Calculated properties

| Formula | Symmetry | Theory | Result |
|---|---|---|---|
| Sc16O15 | R-3m, rhombohedral | r²SCAN | ρ_calc 4.52 g/cc; energy relative to competing phases 86 meV/atom; cohesive energy per atom 6.48 eV per atom; DOS at the Fermi level 0.48 per eV per atom |
| Co3ZnGa4 | Pmmm, orthorhombic | r²SCAN | ρ_calc 8.64 g/cc; energy relative to competing phases 114 meV/atom; cohesive energy per atom 3.44 eV per atom; DOS at the Fermi level 0.21 per eV per atom |
| KCaSb | P4/nmm, tetragonal | r²SCAN | ρ_calc 2.85 g/cc; energy relative to competing phases -65 meV/atom; cohesive energy per atom 2.82 eV per atom |
| Bi3Ga5O12 | Ia-3d, cubic | r²SCAN | ρ_calc 7.88 g/cc; energy relative to competing phases 25 meV/atom; cohesive energy per atom 4.54 eV per atom |
| NaCuSe2 | Pnnm, orthorhombic | r²SCAN | ρ_calc 4.51 g/cc; energy relative to competing phases 13 meV/atom; cohesive energy per atom 3.11 eV per atom |
| PdPtGe2 | P21/m, monoclinic | r²SCAN | ρ_calc 11.37 g/cc; energy relative to competing phases -9 meV/atom; cohesive energy per atom 4.85 eV per atom; DOS at the Fermi level 0.26 per eV per atom |
| InGaBi2 | P4/nmm, tetragonal | r²SCAN+rVV10 | ρ_calc 8.68 g/cc; energy relative to competing phases 57 meV/atom; cohesive energy per atom 2.66 eV per atom; DOS at the Fermi level 0.29 per eV per atom |
| HfZrZnN | Cmcm, orthorhombic | r²SCAN | ρ_calc 9.48 g/cc; energy relative to competing phases 72 meV/atom; cohesive energy per atom 5.70 eV per atom; DOS at the Fermi level 0.42 per eV per atom |
| GeNbSe6 | C2/m | r²SCAN+rVV10 | ρ_calc 5.72 g/cc; energy relative to competing phases 112 meV/atom; cohesive energy per atom 3.78 eV per atom; DOS at the Fermi level 0.19 per eV per atom |
| TiCu3Zn | Cmcm, orthorhombic | r²SCAN | ρ_calc 7.91 g/cc; energy relative to competing phases 22 meV/atom; cohesive energy per atom 3.70 eV per atom; DOS at the Fermi level 0.28 per eV per atom |
| AuGeTe | Pmn21, orthorhombic | r²SCAN+rVV10 | ρ_calc 8.60 g/cc; energy relative to competing phases 38 meV/atom; cohesive energy per atom 3.48 eV per atom; DOS at the Fermi level 0.31 per eV per atom |
| Sn3Te4 | R-3m | optB86b-vdW | ρ_calc 6.43 g/cc; energy relative to competing phases 23 meV/atom; DOS at the Fermi level 0.55 per eV per atom |